Calculated properties

hydrogen interstitial (H_i) in amorphous In-Zn oxide with In:Zn = 1:1, charge -1, with H bonded to Zn at 1.60 Å, In at 2.02 Å, and 2.38 Å from the nearest O by r2SCAN (remark: a learned potential made the glass; this method's wavenumbers just missed their lab check) => highest harmonic wavenumber of H 1694 cm-1, Bader charge of H -0.45 e
H interstitial defect in amorphous InGaZnO4, cooling rate = 270 K/ps, charge -1, with H bonded to Zn at 1.67 Å, Zn at 1.71 Å, and 2.46 Å from the nearest O by r2SCAN (remark: a learned potential made the glass; this method's wavenumbers just missed their lab check) => highest harmonic wavenumber of H 1419 cm-1, Bader charge of H -0.43 e